{"compound": "Ni8GaP2 (nickel gallium phosphide)", "space_group": "P-1", "method": "DFT-r2SCAN", "distance between the nearest nickel and phosphorus atoms [angstrom]": 2.17, "distance between the nearest nickel and gallium atoms [angstrom]": 2.43}
{"compound": "Mn2Co2Pd2GaAl", "space_group": "P-4m2", "method": "DFT-r2SCAN", "distance between the nearest manganese and palladium atoms [angstrom]": 2.57, "distance between the nearest palladium and aluminum atoms [angstrom]": 2.57, "distance between the nearest cobalt and gallium atoms [angstrom]": 2.58, "distance between the nearest manganese and cobalt atoms [angstrom]": 2.58}
{"compound": "K5HCl4", "space_group": "R-3m", "method": "r²SCAN+rVV10", "distance between the nearest potassium and hydrogen atoms [angstrom]": 2.93, "distance between the nearest potassium and chlorine atoms [angstrom]": 3.10}
{"compound": "C9H27Ge4", "space_group": "R-3", "method": "r²SCAN+rVV10", "distance between the nearest carbon and hydrogen atoms [angstrom]": 1.09, "distance between the nearest germanium and carbon atoms [angstrom]": 1.96, "closest Ge–Ge contact distance [angstrom]": 2.44}
{"compound": "MgMn5Pd6", "space_group": "Cmmm", "method": "DFT-r2SCAN", "distance between the nearest manganese and palladium atoms [angstrom]": 2.68, "distance between the nearest magnesium and palladium atoms [angstrom]": 2.71}
{"compound": "SrRhBi3 intermetallic", "space_group": "Pmn21", "method": "r²SCAN+rVV10", "distance between the nearest rhodium and bismuth atoms [angstrom]": 2.66, "distance between the nearest strontium and rhodium atoms [angstrom]": 3.26}
{"compound": "C7H8N2O3S", "space_group": "P-1", "method": "r²SCAN+rVV10", "distance between the nearest hydrogen and nitrogen atoms [angstrom]": 1.02, "distance between the nearest carbon and hydrogen atoms [angstrom]": 1.08, "distance between the nearest carbon and oxygen atoms [angstrom]": 1.22, "distance between the nearest carbon and nitrogen atoms [angstrom]": 1.31, "closest C–C contact distance [angstrom]": 1.34, "distance between the nearest carbon and sulfur atoms [angstrom]": 1.72}
{"compound": "Fr2TlLuF6 (francium thallium lutetium fluoride)", "space_group": "Fm-3m", "method": "DFT-r2SCAN", "distance between the nearest lutetium and fluorine atoms [angstrom]": 2.13, "distance between the nearest thallium and fluorine atoms [angstrom]": 2.68, "distance between the nearest francium and fluorine atoms [angstrom]": 3.42}
{"compound": "Zr8C2O", "space_group": "C2/m", "method": "DFT-r2SCAN", "distance between the nearest zirconium and carbon atoms [angstrom]": 2.21, "distance between the nearest zirconium and oxygen atoms [angstrom]": 2.25}
{"compound": "EuAl4", "space_group": "I4/mmm", "method": "DFT-r2SCAN", "closest Al–Al contact distance [angstrom]": 2.55, "distance between the nearest europium and aluminum atoms [angstrom]": 3.32}
{"compound": "K3MnU2Se6 (potassium manganese uranium selenide)", "space_group": "C2/m", "method": "r²SCAN+rVV10", "distance between the nearest manganese and selenium atoms [angstrom]": 2.81, "distance between the nearest uranium and selenium atoms [angstrom]": 2.87, "distance between the nearest potassium and selenium atoms [angstrom]": 3.25}
{"compound": "Cs3Rb2TlCl6 (cesium rubidium thallium chloride)", "space_group": "C2/m", "method": "r²SCAN+rVV10", "distance between the nearest thallium and chlorine atoms [angstrom]": 3.24, "distance between the nearest rubidium and chlorine atoms [angstrom]": 3.27, "distance between the nearest cesium and chlorine atoms [angstrom]": 3.41}
{"compound": "Sr2Rh2O7 (strontium rhodium oxide)", "space_group": "Fd-3m", "method": "DFT-r2SCAN", "distance between the nearest rhodium and oxygen atoms [angstrom]": 1.98, "distance between the nearest strontium and oxygen atoms [angstrom]": 2.26}
{"compound": "Li2PaMoO6 (lithium protactinium molybdenum oxide)", "space_group": "P-1", "method": "DFT-r2SCAN", "distance between the nearest molybdenum and oxygen atoms [angstrom]": 1.89, "distance between the nearest lithium and oxygen atoms [angstrom]": 1.95, "distance between the nearest protactinium and oxygen atoms [angstrom]": 2.14}
{"compound": "TiNi2Cu intermetallic", "space_group": "Pmmn", "method": "DFT-r2SCAN", "distance between the nearest nickel and copper atoms [angstrom]": 2.48, "distance between the nearest titanium and nickel atoms [angstrom]": 2.52}
{"compound": "KBiCuCl6", "space_group": "C2", "method": "r²SCAN+rVV10", "distance between the nearest copper and chlorine atoms [angstrom]": 2.30, "distance between the nearest bismuth and chlorine atoms [angstrom]": 2.62, "distance between the nearest potassium and chlorine atoms [angstrom]": 3.09}